Calculated properties

| Crystal | Space group | Case | Theory | Remark | Result |
|---|---|---|---|---|---|
| diamond (carbon) | - | Sb at a substitutional site, in its lowest form at each charge | DFT-HSE06 | - | (+/0) level relative to the valence band maximum 5.18 eV; pressure derivative of the (+1/0) level position above the valence-band maximum 5 meV/GPa; pressure coefficient of EC − ε(+1/0) 1 meV/GPa |
| alpha-silicon nitride | - | Fe on the Si site, on the 6c site with 4 N neighbours at a mean 1.74 Å | DFT-HSE06 | less sure for a partly filled d or f shell; the host's gap may be too narrow; this method missed its lab check | (0/-) level relative to the valence band maximum 1.09 eV; (0/-) level's depth below the conduction band minimum 5.04 eV; (-/2-) level relative to the valence band maximum 3.98 eV; (-/2-) level's depth below the conduction band minimum 2.15 eV |
| cristobalite-like germanium diselenide | I-42d | Cl on the Se site | G0W0 from r2SCAN + r2SCAN+rVV10 relaxation energies | a charge may not be stable; not converged with the cell's size; not checked against measurements | (+/0) level relative to the valence band maximum 1.53 eV; (0/-) level relative to the valence band maximum 1.47 eV |
| alpha-aluminum oxide | R-3c | defect pair of N on the O site and N on the O site, in its lowest form at each charge | DD-r2SCAN | not checked against measurements | (+/0) level relative to the valence band maximum 3.37 eV; pressure derivative of the (+1/0) level position above the valence-band maximum -10 meV/GPa; pressure coefficient of EC − ε(+1/0) 61 meV/GPa |